First-principles data

r²SCAN+D4, from the Fermi surface run on YHf (P4/nmm) finished: ⟨ħω_p⟩ = 3.41 eV
r²SCAN, from the Fermi surface run on aluminium diboride (Cmcm) finished: ⟨ħω_p⟩ = 6.50 eV
r²SCAN+rVV10, from the Fermi surface run on Ba2PbInO6 (Fm-3m) finished: ⟨ħω_p⟩ = 2.26 eV
r²SCAN+rVV10, from the Fermi surface run on ordered In0.5Ga0.5 (P4/mmm) finished: ⟨ħω_p⟩ = 11.07 eV
r²SCAN, from the Fermi surface run on TiV2Pt (P42/mmc) finished: ⟨ħω_p⟩ = 3.04 eV
r²SCAN, from the Fermi surface run on TaN (P-62m) finished: ⟨ħω_p⟩ = 3.24 eV
r²SCAN, from the Fermi surface run on HfTa4AlGe2 (I4/mcm) finished: ⟨ħω_p⟩ = 2.95 eV
r²SCAN, from the Fermi surface run on Ga4GeAs3 (P-43m) finished: ⟨ħω_p⟩ = 3.90 eV
r²SCAN, from the Fermi surface run on YTiN2 (R-3m) finished: ⟨ħω_p⟩ = 5.30 eV
r²SCAN, from the Fermi surface run on tetragonal GeP (I4mm) finished: ⟨ħω_p⟩ = 8.21 eV
r²SCAN, from the Fermi surface run on NiAs-type IrSn (P63/mmc) finished: ⟨ħω_p⟩ = 6.43 eV
r²SCAN, from the Fermi surface run on HfZr5N5 (C2/m) finished: ⟨ħω_p⟩ = 4.22 eV
r²SCAN, from the Fermi surface run on Y2Au6In (I4/mmm) finished: ⟨ħω_p⟩ = 5.15 eV
r²SCAN, from the Fermi surface run on anti-ThCr2Si2-type La2BiO2 finished: ⟨ħω_p⟩ = 4.14 eV
r²SCAN, from the Fermi surface run on LaZnSb2 (P21/c) finished: ⟨ħω_p⟩ = 3.01 eV
r²SCAN, from the Fermi surface run on Ca2Y (P-3m1) finished: ⟨ħω_p⟩ = 2.25 eV